formula; space group; system; functional; remark; Na site-projected magnetic moment inside the PAW augmentation sphere, defect charge 0 [μB]; Na site-projected magnetic moment inside the PAW augmentation sphere, defect charge -2 [μB]
HfSiO4; I4_1/amd; point defect Na_{Si}; r²SCAN; the spin is unsure; 0.00; 0.01